Calculated properties

compound & symmetry & system & functional & remark & result \\
\hline
zinc-blende gallium monoarsenide & F$\bar{4}$3m & $\mathrm{Mg_{Ga}}$-$\mathrm{O_{As}}$ complex, charge-state-specific ground-state geometry & DD-r2SCAN & - & ε(0/-1) − E$_v$ 1.15 eV; pressure coefficient of the (0/-1) charge transition level with respect to the valence band edge -14 meV/GPa; pressure coefficient of the depth of the (0/-1) charge transition level below the conduction band edge 127 meV/GPa \\
aqueous conversion of [B(C6H5O7)(OH)]⁻ (tetrahedral, singlet, ligand bound by 1 alcohol O and 2 carboxyl O, protonated at carboxyl O) to [B(C6H6O7)(OH)2]⁻ (tetrahedral, singlet, ligand bound by 1 alcohol O and 1 carboxyl O, protonated at carboxyl O ×2) & - & balanced by liquid water; ligand, in any protonation state: citrate & PBE0-D3(BJ)/SMD//B3LYP-D4 with no outer waters & not checked against measurements & Gibbs energy change under standard-state conditions at 25 °C 27.5 kJ/mol \\
amorphous 1:4:1 indium-gallium-zinc oxide & - & Ga atom (bonded to 4 O at 1.82 to 1.86 Å) (the higher in coupling of 2 such), sample 7, generated by quenching, no defect introduced & HSE06 on r2SCAN geometries & such values missed their lab check; a learned potential made the glass & ⁷¹Ga C_Q 9.5 MHz \\
initially bare Nb(110), after adsorbing 9.8 I per nm² & - & 0.92 nm² cell & RPBE//r2SCAN+rVV10 & a rebuilt layer, which a real surface needn't reach; r2SCAN+rVV10 missed its lab check on level shifts & work function (WF) 4.89 eV; shift in work function (ΔΦ) caused by the surface modification 0.50 eV \\
carbon (C) & Fd$\bar{3}$m & Co on C's site at the Lomer edge dislocation, Burgers vector 1/2⟨110⟩, line along ⟨110⟩, glide plane (001), core structure: 5/7 ring, one defect per 10.1 Å of line & HSE06 on r2SCAN geometries & not checked against measurements; the crystal between the cell's cores is strongly sheared & thermodynamically stable defect charge state at the core, midgap Fermi level -1 e; stable q (bulk site, E$_F$ − E$_V$ = E$_g$/2) 0.00 e; (+1/0) transition level above the bulk valence band maximum for the defect at the dislocation core 0.31 eV; (0/-1) transition level above the bulk valence band maximum for the defect at the dislocation core 2.20 eV; (-1/-2) transition level above the bulk valence band maximum for the defect at the dislocation core 4.16 eV; ε(+1/0) − E$_{VBM}$ in the bulk 1.86 eV \\
intergranular diffusion of Mo along the Σ5 (310)[001] symmetrical tilt boundary in fcc Rh & - & - & GGA-PBEsol & the same calculation in r2SCAN missed its lab check & sum of migration energy along [001] and any defect formation energy 1.68 eV; sum of migration energy along [1$\bar{3}$0] and any defect formation energy 1.83 eV; activation energy difference relative to bulk diffusion, along the easiest direction -2.55 eV; effective boundary activation energy with segregation, Q$_{gb}$ + E$_{seg}$, minus the bulk activation energy (lowest-Q direction) -2.75 eV \\
reaction Al(CH3CH(CH2)CH3)* → Al* + CH3CH(CH2)CH3* on Al-terminated D023-ZrAl3(110) & - & - & RPBE//rev-vdW-DF2 & - & forward activation barrier from the adsorbed reactant 0.85 eV \\
non-crystalline In-Ga oxide of metal composition In:Ga = 3:1 & - & O atom (bonded to 2 In and 1 Ga; 2.60 Å from the defect) at an O vacancy (charge +2; the missing O was bonded to 2 In and 2 Ga; nearest metals Ga at 2.2 Å, Ga at 2.3 Å, In at 2.3 Å, In at 2.4 Å and Ga at 3.6 Å) & r2SCAN meta-GGA & not checked against measurements; a learned potential made the glass; without the cell's charged background, about 0.2 eV higher per unit of positive charge; with the core hole its sign may differ & ΔE$_B$(O 1s, initial state) with respect to the pristine-film O average -0.05 eV; initial-state contribution to the O 1s binding energy shift, referenced to the same atom with no defect present 0.27 eV \\